- ZnSnAsP (I212121), Zn vacancy: r2SCAN with HSE06 band edges (remark: further charges may be stable) (+/0) CTL above the VBM 0.24 eV, (+/0) CTL below the CBM 0.90 eV, (0/2−) CTL above the VBM 0.38 eV, (0/2−) CTL below the CBM 0.76 eV
- rhombohedral LaGaO3 (R-3c), F on O's site, in the growth that favours it most: r2SCAN with HSE06 band edges E_form (E_F at midgap) 0.18 eV